r2SCAN ΔSCF on r2SCAN+rVV10 geometries predicts that a surface Zr atom (bonded to 6 O, and to N of the adsorbate; 1.7 Å below the adsorbate-free surface's top heavy atom) beside the adsorbed product of the step OH* + aniline → NHPh* + H2O on hydroxylated (-111) surface of monoclinic ZrO2 with 4.5 bridging OH groups per nm² (surface coverage 0.75 nm⁻²) (remark: its lab check passed, but had no case like this; the product may have lower forms; less sure for a transition metal in a compound) has a zirconium 3d5/2 core-electron binding energy shift (ΔCEBE) from the same level in the substrate of -0.34 eV, a Zr 3d5/2 XPS shift due to initial-state effects, measured from the substrate's own peak of -0.29 eV and a Zr 3d5/2 final-state shift vs. the substrate line of -0.05 eV.